orthorhombic La3Rh4Ge4 in #71, r²SCAN geometry, a < b < c setting; PBEsol + Boltzmann transport with a constant mean free path (remark: the same calculation in r2SCAN missed its lab check; so anisotropic that a polycrystal's value can lie far from the mean); apparent carrier concentration from the magnitude of the mean Hall coefficient at 295 K 5.23 ×10²² cm⁻³; 295 K Hall mobility per nm of MFP 0.531 cm2/V·s